Computed values

With r²SCAN+SOC, we obtain for the LaY5As6(010) surface (space group C2/m) (12.3 Å slab) a D(E) averaged from about 0.2 eV below to about 0.2 eV above EF of 0.164 states/eV per atom.
Calculations on the (10-11) surface of Cu7Al6 (space group R-3m) (4.1 Å film) with SOGGA yield a D(E) averaged from about 0.2 eV below to about 0.2 eV above EF of 0.466 states/eV per atom.
Calculations on Pd4AuIn (space group C2/m) with r²SCAN+SOC yield a D(E) averaged from about 0.2 eV below to about 0.2 eV above EF of 0.417 states/eV per atom.
With HISS, we obtain for HfTi4C2N3 (space group I4mm) a D(E) averaged from about 0.2 eV below to about 0.2 eV above EF of 0.247 states/eV per atom.